First-principles data

In experiments on unstrained GaAs0.5Sb0.5 (alloy, F-43m), the band gap is 0.81 eV. At the CAM-B3LYP level, ordered GaAs0.5Sb0.5 in Cm (-1.5% uniaxial strain along [100]) shows a calculated direct band gap of 3.002 eV. According to PET-MAD-S 1.6 (machine-learned potential), Tl2SnZn2Te4 in C2/m has a min. optical phonon freq. at Γ (imag. as negative) of 24.45 1/cm. According to r2SCAN+rVV10, WNi2Cu in P4/mmm has an atomic volume of 11.9 Å³ per atom. At the HISS level, Al4N3P in Pm (+3% biaxial strain in the (001) plane, other dimensions held) shows a calculated electronic band gap of 2.06 eV. According to PBEsol, NaScPb2O6 in R3 (+1% biaxial strain in the (10-10) plane) has a total energy per atom referenced to zero strain of 1.417 meV/atom and a mean biaxial stress (tension positive) of 1.695 GPa. At the r2SCAN level, Co4Si in I4/m (-1% uniaxial strain along [001]) shows a net spin moment of 1.27 Bohr magnetons per atom. According to PBEsol, SrCaO2 in I41/amd (+1.5% uniaxial strain along [110]) has a total energy per atom referenced to zero strain of 1.659 meV/atom and a σ (uniaxial, tension positive) of 2.318 GPa. At the LDA level, MgHfN2 in I41/amd shows an E_form of -1.83 eV atom⁻¹. According to PET-OMat-S (machine-learned potential), CaPdCuGa2 in I-4m2 has an elastic stiffness coefficient c44 of 7.10 GPa, a Hill-averaged Poisson ratio of 0.442, a polycrystalline longitudinal sound velocity of 3.640 km s⁻¹, a transverse wave speed cT in a polycrystalline solid of 1.178 km s⁻¹ and a θD from elastic constants of 149.4 K. At the r2SCAN level, Cd2SnS2Te in P3m1 shows an atomic volume of 31.4 Å³ per atom. At the PBEsol level, NbW2B6 in R-3m shows a bulk modulus of 318 GPa. According to HSE06, BaCa2LaIr in P4/mmm has a DOS near EF (about ±0.2 eV) of 0.642 states/eV per atom. At the r2SCAN level, InGa3P4 in P3m1 shows a min. optical phonon freq. at Γ (imag. as negative) of 54.28 1/cm. At the PBEsol level, Ti3Ta3Al2C4 in P-3m1 shows an E_form of -0.75 eV atom⁻¹. At the HSE12s level, TaNi in Cmcm shows a bulk modulus of 235 GPa. According to r2SCAN, W2MoSi6 in Fmmm has an E_form of -0.37 eV atom⁻¹.